Crystal; System; Functional; Shortest Mo-Mo bond distance [angstrom]; Upper end of the Mo–Mo bond-length range [angstrom]; Mo(surface)-C(adsorbate) bond distance [angstrom]
bare Mo(110) slab; "surface Mo atom (bonded to 10 Mo, and to 2 C of the adsorbate; 0.2 Å above the adsorbate-free surface's top heavy atom; one of 2 alike) beside intact adsorbed Cr(CO)6, adsorption density 0.89 nm⁻²"; r2SCAN+rVV10; 2.71; 3.23; 2.29